DFT results

RPBE//r2SCAN+rVV10 run on dimerized Ge(100)-(2×1) surface with one H per dimer atom, after 12.5 O/nm² are adsorbed, removal of one surface atom as GeO(g), lateral cell area of 1.28 nm² (remark: not checked against measurements; a rebuilt layer, which a real surface needn't reach; an upper bound) finished: removal energy (at the easiest site found, with any ligands taken from the surface) = 3.42 eV
HSE06//r2SCAN+rVV10 run on TiO2-terminated (001) surface of tetragonal SrTiO3, bare before adsorbing 14.9 HF per nm², removal of one surface atom as SrF2(g), lateral cell area of 1.21 nm² (remark: not checked against measurements; a rebuilt layer, which a real surface needn't reach; an upper bound) finished: removal energy (at the easiest site found, with any ligands taken from the surface) = 4.35 eV
r2SCAN+rVV10 run on F-covered GaAs(110) at a coverage of 4.4 F atoms/nm², starting from the clean surface, removal of one surface atom as AsF3(g), lateral cell area of 1.35 nm² (remark: not checked against measurements; a rebuilt layer, which a real surface needn't reach; an upper bound) finished: removal energy (at the easiest site found, with any ligands taken from the surface) = 4.73 eV
HSE06//r2SCAN+rVV10 run on Cl-substituted H/4H-SiC(000-1) (one H atop each outermost C, 6.1 H per nm² replaced), removal of one surface atom as SiCl4(g), lateral cell area of 0.98 nm² (remark: not checked against measurements; an upper bound; on the hexagonally stacked one of this polytype's two terraces) finished: removal energy (at the easiest site found, with any ligands taken from the surface) = 2.89 eV